Computed values

Within HSEsol, V substituting for Mo in Mo2CSi [P-6m2] (1 in 18) is found to have a D(E) averaged from about 0.4 eV below to about 0.4 eV above E<sub>F</sub> of 0.372 states/eV per atom.
Within DFT (r2SCAN), a Cu<sub>Ag</sub> center in AgCo<sub>4</sub>Ta [F-43m] (1 in 4) is found to have a D(E) averaged from about 0.4 eV below to about 0.4 eV above E<sub>F</sub> of 0.953 states/eV per atom, a degree of spin polarisation around E<sub>F</sub> of -53.41 % and a maximum atom-resolved spin moment of 1.624 μB.
Within hybrid DFT (HSE06), a V<sub>Au</sub><sup>0</sup> center in AuMn<sub>2</sub>N [R-3m] (28-atom cell) is found to have a D(E) averaged from about 0.4 eV below to about 0.4 eV above E<sub>F</sub> of 0.301 states/eV per atom, a degree of spin polarisation around E<sub>F</sub> of 37.26 %, a total spin magnetic moment of the cell of 57.92 μB and a maximum atom-resolved spin moment of 3.974 μB.
Within HISS, IrSiTa [Pnma] is found to have a D(E) averaged from about 0.4 eV below to about 0.4 eV above E<sub>F</sub> of 0.151 states/eV per atom.
A N<sub>i</sub><sup>0</sup> center in Al<sub>2</sub>AuCaPt [P4/nmm] (30-atom cell) was studied in optB88-vdW, where its D(E) averaged from about 0.4 eV below to about 0.4 eV above E<sub>F</sub> equals 0.446 states/eV per atom.
Within r2SCAN+D3(BJ)-ATM, an In<sub>Y</sub> center (site 1 of 2) in S<sub>5</sub>SiY<sub>6</sub> [C2/m] (1 in 18) is found to have a D(E) averaged from about 0.4 eV below to about 0.4 eV above E<sub>F</sub> of 0.328 states/eV per atom.
Within DFT (r2SCAN), MgRuO4 [P2/c] is found to have a D(E) averaged from about 0.4 eV below to about 0.4 eV above E<sub>F</sub> of 0.610 states/eV per atom.
Within DFT (LDA), Mg3Y3RhCuZn [P3] is found to have a D(E) averaged from about 0.4 eV below to about 0.4 eV above E<sub>F</sub> of 0.792 states/eV per atom.
Within DFT-PBEsol, an Al<sub>Zn</sub> center (site 4 of 4) in Ir<sub>3</sub>Zn<sub>7</sub> [P-1] (1 in 21) is found to have a D(E) averaged from about 0.4 eV below to about 0.4 eV above E<sub>F</sub> of 0.332 states/eV per atom.
Within optPBE-vdW, beta1-AlCu<sub>3</sub> [Fm-3m] is found to have a D(E) averaged from about 0.4 eV below to about 0.4 eV above E<sub>F</sub> of 0.274 states/eV per atom.
Mo<sub>2</sub>RhV<sub>3</sub> [P4/mmm] was studied in r2SCAN+D3(BJ), where its D(E) averaged from about 0.4 eV below to about 0.4 eV above E<sub>F</sub> equals 0.829 states/eV per atom.
A P<sub>N</sub> center (site 3 of 4) in CN<sub>4</sub>V<sub>2</sub>W<sub>3</sub> [Amm2] (1 in 20) was studied in BEEF-vdW, where its D(E) averaged from about 0.4 eV below to about 0.4 eV above E<sub>F</sub> equals 0.393 states/eV per atom.
Within DFT-PBEsol, B<sub>4</sub>TaW<sub>3</sub> [Cm] is found to have a D(E) averaged from about 0.4 eV below to about 0.4 eV above E<sub>F</sub> of 0.365 states/eV per atom and an energy relative to the composition-weighted average of WB and TaB in their Cmcm forms of -10.17 meV atom⁻¹.
Within DFT (r2SCAN), ordered Zr<sub>0.25</sub>Ti<sub>0.75</sub>N [I4/mmm] is found to have a D(E) averaged from about 0.4 eV below to about 0.4 eV above E<sub>F</sub> of 0.432 states/eV per atom.
A N<sub>C</sub> center in α-yttrium dicarbide (1 in 16) was studied in SCAN+rVV10, where its D(E) averaged from about 0.4 eV below to about 0.4 eV above E<sub>F</sub> equals 0.242 states/eV per atom.
Within DFT-PBEsol, CMoTi [I4<sub>1</sub>md] is found to have a D(E) averaged from about 0.4 eV below to about 0.4 eV above E<sub>F</sub> of 0.655 states/eV per atom.